1. ligand-dissociation step Ru(CH$_{3}$C(O)CHC(CH$_{2}$)O)* ⟶ Ru* + CH$_{3}$C(O)CHC(CH$_{2}$)O* at the Ru(10$\bar{1}$1) surface: rev-vdW-DF2 (remark: this method puts whole depositions too far uphill) reaction energy with each species adsorbed separately -0.29 eV
2. the reaction Mo(acac)* + H* → Mo* + Hacac* on Mo(321), Hacac: acetylacetone (enol), acac: acetylacetonate: rev-vdW-DF2 (remark: this method puts whole depositions too far uphill) reaction energy with each species adsorbed separately 1.24 eV